gaseous Re(N(CH3)2)F5; ωB97X-D3(BJ); magnitude of the dipole moment: 6.98 D
gaseous Zr(NCO)(NMe2)3, name: tris(dimethylamido)(isocyanato)zirconium; ωB97M-V without VV10//ωB97X-D3(BJ); permanent electric dipole moment: 4.50 D
gaseous MoO2(CH3S)Cl; ωB97X-D3(BJ); magnitude of the dipole moment: 3.20 D
gaseous MoO(CH2CHCHCH2)2; ωB97X-D3(BJ); magnitude of the dipole moment: 2.33 D